Computed values

Compound, Space group, Case, Theory, Result
ordered Sn0.25Si0.25Ge0.5, #160, -, vdW-DF2, volume 29 Å³/atom
Al5P3As2, I-4m2, -, HSEsol, computed smallest valence-to-conduction band gap at the same k-point 2.186 eV
GeBi2SeTe3, -, atomically thin sheet, SCAN, electron band mass 0.11 mₑ
TaHfWC3, I4mm, -, PET-OMat-S (machine-learned potential), ΔH_f -0.5 eV per atom